When Sc$_{2}$Pt$_{3}$Si$_{2}$ [No. 55] (wavelength: 633, thickness: 10) is calculated with r2SCAN, for the best-conducting or the mean polarisation, the lowest plasmon resonance energy (max-conductivity or avg. polarization) is 19.29 eV and the photon energy for an interband contribution of 1 to the imaginary permittivity (light polarized along the best-conducting direction or polarization-averaged) is 0.71 eV.